| Formula | Space group | System | Functional | Remark | Result |
|---|---|---|---|---|---|
| La2Sb (lanthanum antimonide) | I4/mmm, no. 139 | (100)-oriented surface, 6.9 Å thick film | r²SCAN | - | mean NN distance 3.298 Å; slab thickness between the outermost nuclei 5.897 Å; minimum interatomic distance 3.260 Å |
| Y3O (yttrium oxide) | P6322, no. 182 | O_i^{0}, 24-atom simulation cell | r²SCAN+SOC | - | DOS within ~0.4 eV of EF 1.024 states/eV per atom |
| Au-Ag compound Au3Ag4 | Immm, no. 71 | - | PBEsol | - | volume per atom 16.8 Å³ per atom |
| Ag2In | - | (101) film, about 8 Å thick ({610} on the underlying cubic axes), with Sn for the outermost In | r²SCAN | doubtful | DOS within ~0.2 eV of EF 0.337 states/eV per atom |